Simulation summary

Compound	Case	Functional	Maximum force opposing ejection of the N atom [eV/Å]	Displacement of N along the outward surface normal at the maximum restoring force [Å]	Polar angle of the outgoing velocity as the N comes free [deg]	Tangential kinetic energy of the nitrogen atom as it breaks free of the surface [eV]	Kinetic energy of the substrate when N clears the surface [eV]	Maximum substrate atom displacement at the moment of N escape [Å]
bare β-Mo2N(001)	recoil ejection of N from the surface, single trajectory, topmost N bonded to 5 Mo atoms of the slab and given 8.748 eV of kinetic energy along the outward normal, 1.44 nm² supercell, T = 0 K	r²SCAN molecular dynamics	4.99	1.42	0	0.00	0.21	0.16